{"formula": "bare tetragonal W2N(001), of the β-Mo2N type", "case": "ordered monolayer of the thiol C4H10S (R-SH → RS* + ½ H2, R = butyl), 5.46 molecules per nm², 1 per cell", "xc": "BEEF-vdW on rev-vdW-DF2 geometries", "remark": "not checked against measurements; the uncoated surface has a lower, rebuilt form", "reaction energy per molecule (from the uncoated surface and the gas, negative if favourable) [eV]": -2.10}
{"formula": "ZrSiO4", "sg": "I41/amd", "case": "Al on Si's site next to interstitial H, charge 0, C1 symmetry, local vibrational mode: the 4th highest of 4, mostly of atoms other than the defect's H, in a phonon gap", "xc": "DFT (r2SCAN)", "remark": "may lie within the host's longitudinal optical band", "share of the mode's kinetic energy (on an O 0.98 Å from the defect's H)": 0.57, "share of the mode's kinetic energy (on a nearby Al)": 0.22, "share of the mode's kinetic energy (on the defect's H)": 0.06}